reaction Al(CH₃)₃I(a) → Al(CH₃)₃(a) + I(a) on Al-terminated γ-TiAl(110) by r2SCAN+rVV10//rev-vdW-DF2 (remark: this method puts whole depositions too far uphill; the slab's lower magnetic state isn't used) → Δ_rE for separately adsorbed species -0.47 eV
SiH transfer from adsorbed cyclo[CH(SiH)CHCHCHCH] to the Si-terminated C49-TiSi₂(021) surface (axes a < c < b) to leave adsorbed Cp by r2SCAN+rVV10//rev-vdW-DF2 (remark: not checked against measurements) → Δ_rE for separately adsorbed species 0.12 eV
elementary step CH₃CH(CH₃)CH₂CH(CH₃)CH₃* + * → CH₃CH(CH₃)CH₂C(CH₃)CH₃* + H* on Ru(101̄5) by rev-vdW-DF2 (remark: not checked against measurements) → Δ_rE for separately adsorbed species -0.17 eV
amorphous Si3N4 with 4.3 NH2 and 4.3 NH per nm², reaction [C3H4F3S]* + MoO2Cl2 → Cl* + [C3H4F3S]MoO2Cl at a full inhibitor layer of CF3C2H4SH (bound by CF3C2H4SH + NH2* → C3H4SF3* + NH3; 3.4 per nm²), less one molecule per cell,, 1.16 nm² cell by optB88-vdW//r2SCAN+rVV10 (remark: not checked against measurements; its edge-sharing tetrahedra may be unusually reactive; one patch of a glass that a learned potential made; the reference layer relaxed to a lower form; the slab has a lower form) → energy of the separated products relative to the separated reactants 0.52 eV
SiO₂ (amorphous, dried, strained exposed Si, 1.4 free OH/nm²), reaction O-H* + SiHCl3 → O-SiHCl2* + HCl, 1.45 nm² surface unit cell by HSE06-D3(BJ)//r2SCAN+rVV10 (remark: not checked against measurements; one patch of a glass that a learned potential made; the slab has a lower form) → reaction energy before product desorption, relative to the separated reactants -0.88 eV, energy of the separated products relative to the separated reactants -0.61 eV, gaseous product desorption energy 0.27 eV
surface reaction Al(CH₃CH(CH₃)O)I2(ads) → Al(CH₃CH(CH₃)O)I(ads) + I(ads) on aluminum-terminated Al₃Ti(110) by optB88-vdW//rev-vdW-DF2 (remark: this method puts whole depositions too far uphill) → Δ_rE for separately adsorbed species 0.19 eV
surface reaction CH₂CNC_ads → CH₂C_ads + CN_ads on RuAl(100), Al termination by optB88-vdW//rev-vdW-DF2 (remark: not checked against measurements) → Δ_rE for separately adsorbed species -0.19 eV
cyclo[C(CC)CHCHCHCHCH]* + O* → cyclo[C(CC)CCHCHCHCH]* + OH* on Mo(111) by rev-vdW-DF2 (remark: not checked against measurements) → Δ_rE for separately adsorbed species 0.37 eV
elementary step NHN* + * → N₂* + H* on Ir(211) by rev-vdW-DF2 (remark: not checked against measurements) → Δ_rE for separately adsorbed species -0.95 eV
2×1-reconstructed Ge(001), otherwise H-terminated, reaction GeH3* + H* → GeH2* + H2(g) (elimination from an adsorbed fragment; the group's H leaves with the other site's H) at the two atoms of one dimer (Ge-GeH3 and Ge-H), surface cell area 2.56 nm² by HSE06-D3(BJ)//r2SCAN+rVV10 with a ωB97M-V cluster correction (remark: not checked against measurements; the path's product lies well above the lowest) → reaction energy to the separated products 1.79 eV, reaction energy to the adsorbed products, before desorption 1.74 eV, ΔE_des of the gaseous product 0.05 eV
bare Cu(111) slab, reaction HfCp(NMe2)3 → Hf(C5H5)(NMe2)2* + NMe2* (HfCp(NMe2)3 = (cyclopentadienyl)tris(dimethylamido)hafnium) at a full inhibitor layer of 1,2,4-triazole (bound by triazole → C2H2N3* + ½ H2; 5.4 per nm²), 1.48 nm² surface unit cell by optB88-vdW//r2SCAN+rVV10 (remark: not checked against measurements; the inhibitors move aside, over an unknown barrier) → reaction energy before product desorption, relative to the separated reactants -0.94 eV
reaction AlCpI* → AlI* + (Cp)* on Al/Ir-terminated IrAl(110) by RPBE//rev-vdW-DF2 (remark: this method puts whole depositions too far uphill) → Δ_rE for separately adsorbed species 0.03 eV
amorphous Al₂O₃ with 7.2×10¹⁴ OH/cm², reaction MoCl5 → MoCl5* (between the inhibitors) at a full inhibitor layer of bis(dimethylamino)dimethylsilane (bound by SiMe2(NMe2)2 + H* → SiC4H12N* + C2H7N; 1.8 per nm²), 1.11 nm² surface unit cell by rev-vdW-DF2//r2SCAN+rVV10 (remark: not checked against measurements; one patch of a glass that a learned potential made; the slab has a lower form) → reaction energy before product desorption, relative to the separated reactants -1.43 eV
amorphous HfO₂ with 6.7×10¹⁴ OH/cm², reaction [C2H5O]* + Hf(OtBu)4 → OtBu* + [C2H5O]Hf(OtBu)3 (Hf(OtBu)4 = tetrakis(tert-butoxo)hafnium) at a full inhibitor layer of ethanol (bound by EtOH + OH* → C2H5O* + H2O; 5.9 per nm²), 1.19 nm² surface unit cell by HSE06-D3(BJ)//r2SCAN+rVV10 (remark: not checked against measurements; one patch of a glass that a learned potential made; the separated products may be too high) → energy of the separated products relative to the separated reactants 0.61 eV
the reaction HCN* → CH* + N* on Si-terminated TaSi2(10-12) by optB88-vdW//rev-vdW-DF2 (remark: not checked against measurements; the surface itself rearranges) → Δ_rE for separately adsorbed species -1.06 eV
Si(100) 2×1 with both atoms of every dimer bearing one Cl, etch step (*Si)SiCl3 + *Si-Cl → *Si-*Si + SiCl4(g), where the two that stay were already bonded before the step (SiCl4 leaving, with a neighbour's Cl; once the site has reacted with 2 HCl), surface unit cell of 1.18 nm² by HSE06-D3(BJ)//r2SCAN+rVV10 with a CCSD(T) cluster correction (remark: r2SCAN+rVV10 missed its lab check on desorption; includes the strain of a crowded layer) → reaction energy to the separated products 1.16 eV, energy change on desorption of the gaseous product 0.42 eV
the reaction Al(Cp)* → Al* + (Cp)* on Al/Rh-terminated RhAl(110) by r2SCAN+rVV10//rev-vdW-DF2 (remark: this method puts whole depositions too far uphill) → Δ_rE for separately adsorbed species 0.79 eV
surface reaction ScCl₃_ads → ScCl₂_ads + Cl_ads on Al₃Sc(111), Al/Sc termination by optB88-vdW//rev-vdW-DF2 (remark: this method puts whole depositions too far uphill) → Δ_rE for separately adsorbed species 0.69 eV
*CoH(PF₃)₄ → *Co(PF₃)₄ + *H on CoSi₂(111) (Si-terminated) by rev-vdW-DF2 (remark: this method puts whole depositions too far uphill; the surface itself rearranges) → Δ_rE for separately adsorbed species 0.26 eV
carbon-depositing step CHC* → CH* + C* on silicon-terminated NbSi₂(101̄2) by RPBE//rev-vdW-DF2 (remark: not checked against measurements) → Δ_rE for separately adsorbed species 0.49 eV
bare W(110), reaction [O]* + MoCl5 → Cl* + [O]MoCl4 at a full inhibitor layer of butanoic acid (bound by nPrCOOH → C4H7O* + O* + ½ H2; 4.0 per nm²), 1.48 nm² cell by optB88-vdW//r2SCAN+rVV10 (remark: not checked against measurements) → energy of the separated products relative to the separated reactants 0.67 eV
Ni(tmeda)Cl₂* + AlH(CH₃)₂* → Ni(tmeda)Cl* + AlH(CH₃)₂Cl* on the Al/Ni-terminated NiAl(110) surface, tmeda: tetramethylethylenediamine by r2SCAN+rVV10//rev-vdW-DF2 (remark: this method puts whole depositions too far uphill) → Δ_rE for separately adsorbed species 0.00 eV
*AlF₂I → *AlF₂ + *I on Al₃Ta(110) (Al-terminated) by r2SCAN+rVV10//rev-vdW-DF2 (remark: this method puts whole depositions too far uphill) → Δ_rE for separately adsorbed species 0.63 eV
elementary step SiH₂F* → SiH₂* + F* on Si-terminated MoSi₂(101̄1) (hexagonal phase) by r2SCAN+rVV10//rev-vdW-DF2 (remark: not checked against measurements; the surface itself rearranges; a pose with a barely broken bond is lower) → Δ_rE for separately adsorbed species -0.20 eV